Calculated properties

We ran SevenNet-l3i5 (machine-learned potential) on AlB3P3As (#6) and found that its energy of formation is -0.2 eV per atom.

We ran PBEsol on Ga3NSb2 (#8) and found that its theoretical band gap is 0.0 eV.

When Na2SICl3Br2 (Fmm2) is calculated with r2SCAN+SOC (remark: doubtful: it includes the strain energy of another functional's geometry), the energy of formation is -0.9 eV per atom.

We ran rVV10 on Pt2Sn2S4Te3Se (#8) and found that its longitudinal speed of sound in a polycrystal is 3.088 km/s, its transverse speed of sound in a polycrystal is 1.730 km/s and its elastic Debye temperature is 194.9 K.